crystal & space group & theory & result \\
\hline
cubic Sc$_{4}$ZnIn$_{3}$ & Im$\bar{3}$m, No. 229 & r2SCAN & phonon-limited resistivity at room temperature along the most conductive direction (r2SCAN) 23.43 μΩ·cm; resistivity ratio of the least conductive to the most conductive direction at the r2SCAN level 1.00; r2SCAN electron-phonon resistivity at 77 K in the Ziman approximation 3.98 μΩ·cm; temperature coefficient of resistivity (TCR) due to electron-phonon scattering at room temperature, calculated with r2SCAN 0.359 % per K; Drude scattering time τ at room temperature 22.48 fs; r2SCAN plasma frequency 3.05 eV \\
monoclinic SrMg$_{5}$O$_{6}$ & C2/m, No. 12 & r2SCAN & G 94 GPa; Young modulus 231 GPa \\
LiNi3O4 & C2/m & HSE06 & mean atomic volume 8.8 Å^3/atom \\
Ti$_{2}$InC MAX phase & - & r²SCAN, with independent particles & imaginary part of the film's refractive index at 365 nm 2.20; thin-film refractive index (n) at λ = 365 nm 2.94 \\